Computed values

| Crystal | Symmetry | System | Theory | Remark | Result |
|---|---|---|---|---|---|
| monoclinic HfO2 | P21/c | Te on O's site, on the O site with 3 Hf neighbours at a mean 2.08 Å, net spin 0 μB at charge 0 and 1 μB at charge -1 | HISS | from an extrapolated curve; such barriers missed their lab check, and real ones can be far lower | Eb,n (classical, CC diagram, q = 0 before capture) 0.05 eV; non-radiative electron-capture barrier by Marcus theory, starting from charge state 0 0.06 eV |
| wurtzite GaN | P63mc | Co on Ga's site, net spin 4 μB at charge 0 and 3 μB at charge -1 | HSE06 | from an extrapolated curve; such barriers missed their lab check, and real ones can be far lower | classical hole-capture energy barrier from the crossing of the configuration-coordinate curves, initial charge -1 0.45 eV |
| quartz (SiO2) | P3221 | Fe at the Si position, spin magnetic moments of 4 and 5 μB in charge states 0 and -1, respectively, metastable in charge state -1 | r2SCAN | from an extrapolated curve; such barriers missed their lab check, and real ones can be far lower | classical hole-capture energy barrier from the crossing of the configuration-coordinate curves, initial charge -1 0.29 eV |
| InGaZnO4 | P2/m | S on O's site, with its cations ordered, on the O site with 1 Ga + 3 In neighbours at a mean 2.15 Å, net spin 1 μB at charge +5 and 0 μB at charge +4, in a metastable form at charge +4 | HISS | it has rearranged away from the named sites; one charge is never the lowest (negative U); an unsure charge correction; from an extrapolated curve; such barriers missed their lab check, and real ones can be far lower | Eb,n (classical, CC diagram, q = +5 before capture) 0.25 eV |
| β-Si3N4 | P63/m | Ir on Si's site, net spin 1 μB at charge 0 and 2 μB at charge -1 | DD-r2SCAN | the spin is unsure; from an extrapolated curve; such barriers missed their lab check, and real ones can be far lower | classical hole-capture energy barrier from the crossing of the configuration-coordinate curves, initial charge -1 2.13 eV |
| 4H-SiC | P63mc | interstitial N, net spin 0 μB at charge +1 and 1 μB at charge 0 | HISS | from an extrapolated curve; such barriers missed their lab check, and real ones can be far lower | Eb,n (classical, CC diagram, q = +1 before capture) 1.99 eV |
| diamond cubic Si | Fd-3m | As on Si's site next to C on Si's site, net spin 1 μB at charge 0 and 0 μB at charge -1 | HISS | the pair isn't bound at some charges; from an extrapolated curve; such barriers missed their lab check, and real ones can be far lower | classical hole-capture energy barrier from the crossing of the configuration-coordinate curves, initial charge -1 2.28 eV |